Calculated properties

DFT-r2SCAN gives rhombohedral Rb2SiTe3O12 (space group R-3m) a splitting of the top two valence bands of 0.22 eV.